Calculated properties

HSE06 on r²SCAN geometries run on amorphous In-Ga oxide (In:Ga = 3:1), In atom (bonded to 5 O at 2.06 to 2.27 Å), defect-free, quenched sample 8 (remark: such values missed their lab check, which had only other elements; a learned potential made the glass) finished: ¹¹⁵In NQCC (C_Q) = 406 MHz
LDA on r²SCAN+rVV10 geometries run on short-circuited CoSi2(001)/ZrO2(001)/CoSi2(001) capacitor with a ferroelectric Pca2_1 film and Co-terminated electrodes, 8 cation planes thick, fluorite-type CoSi2 strained to fit the film, abrupt single-domain model, polarization counted from cubic fluorite, polarized from bottom to top, with one O moved from the film's outermost layer into the electrode at the bottom interface, one per 53 Å², neutral cell (remark: the same calculation in r2SCAN+rVV10 missed its lab check) finished: energy with that O displaced into the electrode, relative to leaving it in place = 2.18 eV
r²SCAN+rVV10 on rev-vdW-DF2 geometries run on bare TiN(100) surface, ordered monolayer of the alcohol C12H26O (R-OH → RO* + ½ H2, R = dodecyl), Γ = 3.74 molecules nm⁻², 1/cell (remark: not checked against measurements) finished: reaction energy per molecule relative to the uncoated surface and gas-phase molecules (negative = favorable) = -2.45 eV, WF of the uncoated surface = 2.80 eV
r²SCAN+rVV10 run on acetylacetone (enol) adsorbed on chlorinated α-Al2O3(0001), with 5.1 terminal Cl and 5.1 bridging OH per nm², molecular adsorption, coverage 0.73 nm⁻² finished: E_def,surf = 1.39 eV, E_def(adsorbate) = 0.16 eV, interaction energy between the distorted adsorbate and distorted surface = -2.73 eV, adsorption energy contribution from nonlocal vdW correlation = -0.54 eV
r2SCAN run on monoclinic ZrO2, Cl_O–Sr_Zr complex, C1-symmetric defect at the 3-fold O site, q = +4 finished: mean separation of the defect's chlorine atom from 2 neighbouring oxygen atoms = 1.667 angstrom, net μ_spin = 1 Bohr magnetons
r²SCAN on HSE06 geometries run on zinc-blende GaP (space group F-43m), N on P's site next to S on P's site, charge 0, spin 1/2, about Cs symmetry, nucleus: P with 4 Ga at 2.35 to 2.43 Å, 2.43 Å from the atom with the most spin, mean of 2 alike (remark: this charge is never the stable one; the isotropic part lacks core polarization) finished: isotropic ³¹P hyperfine coupling constant = 102 MHz, anisotropic part of the ³¹P hyperfine tensor, (A∥ − a_iso)/2 = 10.8 MHz
HSE06 ΔSCF run on o-Hf0.5Zr0.5O2(100) on a-SiO2, Hf atom (bonded to 7 O at 2.02 to 2.50 Å and 1 Cl at 2.52 Å; bonded to the added Cl; 0.7 Å into the orthorhombic Hf0.5Zr0.5O2 from the interface) at an O vacancy with added Cl (charge +1; 0.6 Å into the orthorhombic Hf0.5Zr0.5O2 from the interface) in a stack (remark: atoms' shifts narrowly missed their lab check; one small model of the interface; the alloy is an ordered stand-in; the frozen core made Hf's shifts 21% too large in test molecules) finished: Hf 4f chemical shift relative to the same atom in the absence of the defect = 0.64 eV
r²SCAN ΔSCF on r²SCAN+rVV10 geometries run on bare Pd(111), Ga atom (in CH3Ga; bonded to C, and to 3 Pd of the surface) of reacted GaMe3 (split into CH3Ga (on Pd) and 2 × CH3 (on Pd)), coverage 0.95 per nm² (remark: its lab check passed, but had no case like this; its calibration, in a metal, may not carry over; other products may be lower) finished: Ga 2p3/2 binding energy (referenced to the Fermi level, calibrated to one measured line) = 1116.20 eV
r²SCAN with a full core hole run on a-InZnO (In:Zn = 1:2), O atom (neighbours Zn at 2.01 Å (which has 5 O), Zn at 2.03 Å (4 O), Zn at 2.12 Å (4 O), In at 2.13 Å (6 O)), sample 7, generated by quenching, no defect introduced, smeared by 1 eV, energy axis anchored to the peak position measured for ZnO (remark: not checked against measurements; a learned potential made the glass) finished: cross section at the 1st of 3 maxima in the O K-edge NEXAFS spectrum = 1.27 Mb, σ_abs at O K-edge peak 2 of 3 = 0.73 Mb, absolute height of the 3rd of 3 oxygen K-edge absorption peaks = 0.55 Mb
PBEsol on HSE06 geometries run on m-HfO2, Sr_Hf–Ta_Hf complex, charge 0, spin 1/2, about C1 symmetry, nucleus: Ta with 7 O at 1.86 to 2.23 Å, part of the defect, 3.87 Å from the atom with the most spin finished: integrated spin magnetization in the atom's Voronoi volume = 0.000 electrons
r²SCAN+rVV10 run on one Ta atom adsorbed on 2% biaxially tensile-strained free-standing pristine monolayer 1H-MoS2 (remark: this method missed its lab check; a lower state that displaces an atom of the sheet isn't counted) finished: E_bind at the most favourable binding site, free-atom reference, positive when bound = 4.67 eV, E_f at the lowest-energy site (μ_Ta = bulk Ta) = 3.63 eV
r²SCAN+rVV10 run on wurtzite Al0.67Sc0.33N(0001) capacitor with short-circuited Mo(110) electrodes, 8 cation planes thick, ordered alloy with zigzag chains of the rarer cation, bcc Mo strained to fit the film, single domain, with Mg in place of all the outermost cations at its top interface, polarized away from the top interface, planes counted from the interface that the polarization points away from (remark: not checked against measurements) finished: out-of-plane polar off-centering of cations relative to anions in cation plane 7 = 0.49 angstrom, out-of-plane polar off-centering of cations relative to anions in cation plane 8 = 0.52 angstrom
r2SCAN run on amorphous In2O3, O atom (bonded to 4 In; 2.63 Å from the defect) at an O vacancy holding one H (charge -1; as H on metal; the missing O was bonded to 4 In; nearest metals In at 1.9 Å, In at 2.2 Å, In at 2.4 Å, In at 2.4 Å and In at 3.4 Å) (remark: such values missed their lab check; a learned potential made the glass; it may ionize in a larger cell; metals trap two of the electrons, and in HSE06 such forms are almost never as stable as charge +1; includes a lasting rearrangement of the glass) finished: ¹⁷O C_Q = -1.39 MHz, electric field gradient asymmetry parameter = 0.30
r²SCAN-D4//ωB97X-D3(BJ) run on vapor-phase ligand metathesis of HfCl4 with SiF4 giving HfCl3F and SiClF3 (remark: not checked against measurements; part of the path wasn't followed, so the barrier may be higher) finished: 298 K enthalpy of the transition structure on the singlet PES relative to infinitely separated reactants = 60.3 kJ/mol
HSE06 run on Ga vacancy with added H near the interface of Al2O3 on GaN(0001), d = 3.4 Å into GaN, interface 1: Ga-polar GaN(0001)/Al2O3 (remark: one site in one model) finished: total spin magnetic moment (q = -2) = 0.00 Bohr magnetons, minimum bond length at the H atom (H–N bond), charge state -2 = 1.030 angstrom, atomic charge of H in the intrinsic atomic orbital basis, charge state -2 = 0.34 e
RPBE-D3//r²SCAN+rVV10 run on CHF3 adsorbate on a clean bixbyite Y2O3(111) slab, molecular adsorption, coverage 0.52 nm⁻² (remark: not checked against measurements) finished: adsorption energy E_ads (negative = exothermic) = -0.49 eV
PBEsol on r²SCAN+rVV10 geometries run on a free-standing (001) film of 6 cation layers cut from polar orthorhombic (Pca21) Hf0.5Zr0.5O2, polar axis c, Hf and Zr in alternate planes, 1×2 cell, with 2 × (OH⁻ added on the positive face and H⁺ added on the negative face), doped with 2 La for Hf and 1 O vacancy per 53 Å² cell, dopants in the outermost cation layer at the polarization's negative face (remark: the same calculation in r2SCAN+rVV10 missed its lab check; includes a rearrangement of a face with the dopants in the middle) finished: segregation energy relative to the film center (negative if favorable) = -0.752 eV per La
r²SCAN with half a core hole run on amorphous InGaZnO4 of low density (5.24 g/cm³), O atom (neighbours Ga at 1.75 Å (which has 3 O), Ga at 1.90 Å (4 O), Zn at 1.96 Å (4 O); 2.95 Å from the defect) at an O vacancy (charge +2; the missing O was bonded to 2 In and 1 Ga; nearest metals In at 2.4 Å, Ga at 2.5 Å, In at 2.6 Å, Ga at 3.2 Å and In at 3.4 Å) (remark: such values missed their lab check; a learned potential made the glass) finished: chemical shift of the O K absorption edge onset vs. the same atom with the defect absent = -1.41 eV, shift of the intensity-weighted mean energy of the O K-edge absorption vs. the same atom with the defect absent = -0.12 eV
PBEsol run on hydroxylated α-cristobalite SiO2(101) (single silanols, 4.9 OH/nm²), band of the bend of OH bonded to Hf and Si (one mode per cell) at the reacting site after the step O-HfCl3* + H2O2 → O-HfCl2(OOH)* + HCl (earlier: HfCl4 binds at O-H and loses Cl as HCl), cell area 1.6 nm² (remark: not checked against measurements; the product may have lower forms) finished: infrared intensity I⊥ (per cell, field perpendicular to the surface plane) = 100 km/mol
LAK on r²SCAN geometries run on amorphous phase of In-Ga-Zn-O with 4:1:1 cation stoichiometry, O atom (bonded to 2 In and 1 Zn; 3.91 Å from the defect) at interstitial H (charge +1; as a hydroxyl; nearest metals In at 2.5 Å, Zn at 2.5 Å, In at 2.6 Å, In at 2.8 Å and In at 3.0 Å) (remark: such values missed their lab check; a learned potential made the glass) finished: ¹⁷O C_Q = 3.95 MHz
transition-state theory on r²SCAN+rVV10 run on NH2/NH-terminated β-Si3N4(0001) (6.0 NH2 nm⁻², 6.0 NH nm⁻²), reaction N-H* + VOCl3 → N-VOCl2* + HCl (first ligand exchange), 1.50 nm² surface cell (remark: this method missed its lab check on barriers; the products lie above the transition state) finished: log10 k_ads→TS (k in s⁻¹) at 100 °C = 7.9, log10 k_ads→TS (k in s⁻¹) at 200 °C = 8.9, log10 k_ads→TS (k in s⁻¹) at 300 °C = 9.5, log10 k_ads→TS (k in s⁻¹) at 400 °C = 10.0
r²SCAN-D4//ωB97X-D3(BJ) run on product complex of the gas-phase ligand exchange AlH(CH3)2 + Al(N(CH3)2)3 → AlH(N(CH3)2)(CH3) + Al(N(CH3)2)2(CH3), singlet state (remark: not checked against measurements) finished: H(298 K) − ΣH(free reactants, 298 K) = -243.8 kJ/mol
rev-vdW-DF2//r²SCAN+rVV10 run on clean (10-10) facet of wurtzite-phase ZnO, reaction WF5* → WF4* + F* (further dissociation; following WF6 → WF5* + F*; the grafted W is bonded to one O of the surface), 1.34 nm² surface cell (remark: not checked against measurements; the initial surface has a lower form) finished: energy change of the reaction = 0.13 eV, reaction energy to the product, at the best site found = -1.16 eV
harmonic transition-state theory on RPBE//rev-vdW-DF2 run on ligand dissociation on Al/Ru-terminated RuAl(110) (*Ru(cyclo[CH2CHCHCHCHCH])(C6H6) → *Ru(C6H6) + *cyclo[CH2CHCHCHCHCH]) (remark: an adsorbate's ring lies on the surface, and has nearly left its metal) finished: log10 k_fwd (s⁻¹) at 200 °C = 10.0, log10 k_fwd (s⁻¹) at 300 °C = 10.5, log10 k_fwd (s⁻¹) at 400 °C = 11.0